DFT results

compound	space group	functional	result
orthorhombic Ba2UN3	Cmme, #67	HSE	theoretical minimum direct band gap 0.61 eV
trigonal NaCe2Br6	P-31m, #162	r2SCAN+U	theoretical minimum direct band gap 0.22 eV
Ba2HgSb2	Cmc21	HSE	theoretical minimum direct band gap 0.53 eV; theoretical Eg^SOC 0.37 eV; theoretical smallest direct gap including spin–orbit coupling (SOC) 0.37 eV
PbCu2(TeO3)2Cl2	P21	HSE	theoretical minimum direct band gap 3.41 eV; theoretical Eg^SOC 3.32 eV
monoclinic RbKAsH	Cm, #8	HSE	theoretical minimum direct band gap 1.96 eV; theoretical Eg^SOC 1.80 eV
Rb4Ga2S5	P-1	HSE	theoretical minimum direct band gap 3.78 eV; theoretical Eg^SOC 3.78 eV
cubic NbMnRuGe	F-43m, #216	HSE	theoretical minimum direct band gap 1.10 eV; theoretical Eg^SOC 0.31 eV; theoretical smallest direct gap including spin–orbit coupling (SOC) 1.07 eV
cubic SrEuAuSb	F-43m, #216	HSE	theoretical minimum direct band gap 0.83 eV